According to DFT-PBEsol, amorphous Co50Ta50 (a-Co50Ta50) (melt-quenched, aligned starting moments) (remark: a learned potential made the glass) has an average absolute atomic magnetic moment of 0.01 μ_B and a largest local magnetic moment magnitude of 0.54 μ_B.
According to DFT (r2SCAN), V_O+NH near the interface of amorphous HfO2 on amorphous SiO2 (1.2 Å into the a-HfO2 from interface 1) (remark: one site in one model; a metastable level in HSE06; the passivant doesn't stay bonded at the defect; includes a wider rearrangement of the stack; the same calculation in HSE06 missed its lab check) has a Fermi level above the amorphous HfO2 VBM at which charge states +3 and +2 have equal formation energy of 1.41 eV.
According to RPBE//r²SCAN+rVV10, the reaction GaCl2* → GaCl* + Cl* (decomposition of an adsorbed fragment; the group's Cl moves to a surface Ge atom that is two bonds from its site, and its Ga atom bonds to a surface Si atom that is two bonds from its site) at the two atoms of one dimer (Si-GaCl2 and Si-Cl) on otherwise clean pseudomorphic Si0.5Ge0.5(001)-2×1 on Si (−2.0% in-plane strain) (surface cell area 2.36 nm²) (remark: r2SCAN+rVV10 missed its lab check on barriers; may be too high, as neighbouring dimers tilt alike at a saddle; one random arrangement of the alloy; other bonds change too; the saddle may be that of another motion; the surface rearranged as it relaxed) has a ΔE‡_rev of 0.55 eV.
According to r²SCAN+rVV10, an F atom (bonded to C; one of 3 alike) of intact adsorbed CF4 on bare monoclinic-phase ZrO2 (-111) substrate (areal coverage of 0.75 per square nanometer) has a d(F–C) of 1.31 Å and a height along the surface normal, measured from the adsorbate-free slab's topmost heavy atom of 3.3 Å.
According to DD-PBE0 on HSE06 geometries, the complex formed by a vacancy on the magnesium sublattice and titanium substituting for magnesium in rock-salt magnesium oxide (charge +1, spin 1/2, about Cs symmetry, nucleus: O with 6 Mg at 2.08 to 2.14 Å, 2.93 Å from the atom with the most spin) (remark: HSE06, which gave the structure, may spread the hole too far) has a ¹⁷O A_iso of -3.38 MHz, an electron–nuclear dipolar coupling constant T for ¹⁷O (A∥ = A_iso + 2T) of -5.21 MHz, a nuclear quadrupole coupling constant of ¹⁷O of -0.79 MHz and an integrated spin magnetization in the atom's Voronoi volume of 0.028 electrons.
At the DFT (r2SCAN) level, an O atom (bonded to 4 In; 3.59 Å from the defect) at an O vacancy holding two H (charge +2; as one H on metal and a hydroxyl; the missing O was bonded to 3 In and 1 Ga; nearest metals Ga at 2.0 Å, In at 2.1 Å, In at 2.2 Å, In at 2.4 Å and In at 3.6 Å) in amorphous In-Ga mixed oxide with a molar In-to-Ga ratio of 3:1 (remark: not checked against measurements; a learned potential made the glass; without the cell's charged background, about 0.2 eV higher per unit of positive charge; with the core hole its sign may differ) shows an O 1s XPS binding energy shift (initial-state approximation) referenced to the mean of all O sites in the defect-free film of -0.07 eV and an initial-state oxygen 1s core-electron binding energy minus that of the same atom without the defect of 0.12 eV.
According to hybrid DFT (HSE06), C on P's site next to P on In's site in zinc-blende InP (F-43m) (charge 0, spin 1/2, about Cs symmetry, nucleus: In with 1 C at 2.32 Å and 3 P at 2.58 to 2.61 Å, 5.98 Å from the atom with the most spin) (remark: the isotropic part lacks core polarization) has a ¹¹⁵In isotropic hyperfine constant of 321 MHz and a ¹¹⁵In dipolar hyperfine coupling T (A∥ = A_iso + 2T) of 8.45 MHz.
At the r²SCAN+rVV10 level, polar orthorhombic (Pca21) HfO2 with N on 3.12% of the anion sites and compensating vacancies on 1.56% of the O sites ((001) film at 0% biaxial strain, Hf32O61N2 cell, single domain, axis 1 the long one and 3 along the polarization as counted from fluorite) (remark: not checked against measurements) shows a stiffness matrix element C11 of 412 GPa, a stiffness matrix element C22 of 413 GPa, a stiffness matrix element C33 of 417 GPa, a stiffness matrix element C23 of 138 GPa, a stiffness matrix element C13 of 123 GPa and a stiffness matrix element C12 of 160 GPa.
According to PBEsol on HSE06 geometries, the complex formed by nitrogen substituting for oxygen and aluminum substituting for germanium in α-quartz germanium dioxide (P3121) (charge 0, spin 1, about C1 symmetry, nucleus: O with 2 Ge at 1.74 Å, 3.05 Å from the atom with the most spin) has a ¹⁷O A_iso of -3.50 MHz, an electron–nuclear dipolar coupling constant T for ¹⁷O (A∥ = A_iso + 2T) of -1.37 MHz, a nuclear quadrupole coupling constant of ¹⁷O of -7.30 MHz and an integrated spin magnetization in the atom's Voronoi volume of 0.016 electrons.
According to DD-r²SCAN, the complex formed by the silicon self-interstitial and boron at a substitutional site in diamond cubic silicon (total magnetic moment 0 μB for q = +1 and 1 μB for q = 0) (remark: one charge is never the lowest (negative U); such values missed their lab check) has a vertical photoionization energy for electron emission from charge state 0 of 0.94 eV and a vertical transition energy for radiative hole capture, initial charge state 0 of 0.21 eV.
At the DFT (r2SCAN) level, rhodium (Rh) (Fm-3m) (under [211] uniaxial tensile stress) (remark: run without spin, though a magnetic state lies lower at the highest stress) shows a strain energy at 1% tensile strain of 1.8 meV atom⁻¹, a strain energy at 2.5% tensile strain of 10.7 meV atom⁻¹, a strain energy at 5% tensile strain of 40.0 meV atom⁻¹ and a strain energy at 7.5% tensile strain of 83.2 meV atom⁻¹.
At the hybrid DFT (HSE06) level, the complex formed by the copper interstitial and calcium substituting for hafnium in monoclinic hafnium oxide (charge 0, spin 1/2, about C1 symmetry, nucleus: Cu with 4 O at 1.90 to 1.94 Å, 1 Ca at 2.52 Å and 1 Hf at 2.58 Å, part of the defect and with the most spin) (remark: transition-metal guests' couplings missed their lab check; much of the isotropic part may be the PAW potential's error; the orbital term is left out, and may be large) shows a ⁶³Cu HFC principal component of least magnitude of -101 MHz, a ⁶³Cu hyperfine A-tensor eigenvalue with the second-largest absolute value of -109 MHz, a largest-magnitude principal value of the ⁶³Cu hyperfine tensor of -891 MHz and an A_iso^core(⁶³Cu) of -197 MHz.